Simulation summary

Formula; Symmetry; Case; Functional; Remark; Surface energy σ [J/m²]
Zn2AgY3(110) surface; P4/mmm; 10.0 Å slab; HSE; doubtful: it includes the strain energy of another functional's geometry; 1.13
antimony oxysulfide(100) surface; Cmc21; 7.7 Å slab; HSE; -; 0.18
CuMn4Ti5(101) surface; P4/mmm; 11.6 Å slab; SOGGA; doubtful: it includes the strain energy of another functional's geometry; 2.72
Al2BPAs2(11-20) surface; P3m1; 7.5 Å slab; DFT-LDA; doubtful: it includes the strain energy of another functional's geometry; 0.58
PdIr2Y4(10-11) surface; R-3m; 8.2 Å slab; GGA-PBEsol; -; 1.45
Y2NBi(100) surface; P4/nmm; 6.8 Å slab; GGA-PBEsol; -; 1.18
Al6AsSb5(100) surface; C2; 19.3 Å slab; HSE; -; 0.62
potassium metathioborate(11-20) surface; R-3c; 7.8 Å slab; GGA-PBEsol; -; 0.24